Simulation summary

- m-HfO$_2$, Sn dopant on a Hf site neighboring interstitial F, charge -1: r²SCAN (remark: such values missed their lab check) O 1s initial-state CLS (binding-energy scale, perfect-crystal reference) of one atom at a distance of 3.4 Å from the defect centre -0.29 eV, initial-state O 1s core-level binding-energy shift relative to the perfect crystal (single atom 3.6 Å from the defect center, lower value of the 2 inequivalent sites at that distance) -0.43 eV, initial-state O 1s core-level shift (CLS, binding-energy scale) from pristine bulk for one atom in the shell 3.6 Å from the defect center, higher in value of the shell's 2 site classes 0.08 eV, initial-state O 1s core-level binding-energy shift relative to the perfect crystal (single atom 4.0 Å from the defect center, lower value of the 2 inequivalent sites at that distance) -0.28 eV, initial-state O 1s core-level shift (CLS, binding-energy scale) from pristine bulk for one atom in the shell 4.0 Å from the defect center, higher in value of the shell's 2 site classes 0.01 eV, O 1s initial-state CLS (binding-energy scale, perfect-crystal reference) of one atom at a distance of 4.3 Å from the defect centre -0.56 eV
- α-quartz SiO$_2$, S dopant on an O site neighboring a Zr dopant on a Si site, charge 0: r²SCAN (remark: such values missed their lab check) O 1s initial-state CLS (binding-energy scale, perfect-crystal reference) of one atom at a distance of 4.0 Å from the defect centre -0.07 eV, O 1s initial-state CLS (binding-energy scale, perfect-crystal reference) of one atom at a distance of 4.1 Å from the defect centre 0.43 eV, Si 2p initial-state CLS (binding-energy scale, perfect-crystal reference) of one atom at a distance of 5.0 Å from the defect centre 0.24 eV
- ZrHfO$_4$ [Pc, No. 7], interstitial H neighboring interstitial H, polar orthorhombic phase, Hf and Zr in alternate (001) planes, charge -2: r²SCAN (remark: such values missed their lab check) O 1s initial-state CLS (binding-energy scale, perfect-crystal reference) of one atom at a distance of 3.1 Å from the defect centre -0.21 eV, O 1s initial-state CLS (binding-energy scale, perfect-crystal reference) of one atom at a distance of 3.2 Å from the defect centre -0.41 eV, mean initial-state O 1s binding energy shift of 2 atoms at 3.5 Å from the defect centre, relative to the pristine crystal -0.12 eV, O 1s initial-state CLS (binding-energy scale, perfect-crystal reference) of one atom at a distance of 4.2 Å from the defect centre -0.41 eV, O 1s initial-state CLS (binding-energy scale, perfect-crystal reference) of one atom at a distance of 4.3 Å from the defect centre -0.57 eV, O 1s initial-state CLS (binding-energy scale, perfect-crystal reference) of one atom at a distance of 4.4 Å from the defect centre -0.39 eV
- monoclinic ZrO$_2$, Rh dopant on a Zr site, charge -1: r²SCAN (remark: such values missed their lab check) O 1s initial-state CLS (binding-energy scale, perfect-crystal reference) of one atom at a distance of 2.9 Å from the defect centre -0.81 eV, O 1s initial-state CLS (binding-energy scale, perfect-crystal reference) of one atom at a distance of 3.4 Å from the defect centre -0.14 eV, O 1s initial-state CLS (binding-energy scale, perfect-crystal reference) of one atom at a distance of 3.7 Å from the defect centre -0.13 eV, O 1s initial-state CLS (binding-energy scale, perfect-crystal reference) of one atom at a distance of 5.3 Å from the defect centre -0.25 eV
- β-Ga$_2$O$_3$ [C2/m, No. 12], C dopant on an O site neighboring a Si dopant on a Ga site, charge -1, on the O site with 4 Ga at 1.87 to 2.07 Å and the Ga site with 4 O at 1.84 to 1.87 Å: r²SCAN (remark: such values missed their lab check) mean initial-state O 1s binding energy shift of 2 atoms at 2.2 Å from the defect centre, relative to the pristine crystal 0.13 eV, O 1s initial-state CLS (binding-energy scale, perfect-crystal reference) of one atom at a distance of 2.3 Å from the defect centre -0.02 eV, initial-state ΔE$_B$(O 1s) w.r.t. perfect crystal (avg. of 2 atoms at r = 3.1 Å from defect center, lower-valued of 2 site types at this r) -0.66 eV, oxygen 1s initial-state chemical shift in binding energy, referenced to the perfect lattice and averaged over the 2 atoms in the higher-valued of 2 distinct sets lying 3.1 Å from the centre of the defect -0.60 eV, initial-state ΔE$_B$(O 1s) w.r.t. perfect crystal (avg. of 2 atoms at r = 3.5 Å from defect center, lower-valued of 2 site types at this r) -0.95 eV, initial-state O 1s core-level shift (CLS, binding-energy scale) from pristine bulk for one atom in the shell 3.5 Å from the defect center, higher in value of the shell's 2 site classes -0.84 eV
- ZnGaInO$_4$ [P2/m, No. 10], Y dopant on a Ga site, Ga and Zn ordered in rows, charge 0: r²SCAN (remark: such values missed their lab check) mean initial-state O 1s binding energy shift of 3 atoms at 2.1 Å from the defect centre, relative to the pristine crystal -0.33 eV, O 1s initial-state CLS (binding-energy scale, perfect-crystal reference) of one atom at a distance of 2.2 Å from the defect centre -0.22 eV, O 1s initial-state CLS (binding-energy scale, perfect-crystal reference) of one atom at a distance of 2.3 Å from the defect centre -0.11 eV, mean initial-state O 1s binding energy shift of 4 atoms at 4.0 Å from the defect centre, relative to the pristine crystal -0.14 eV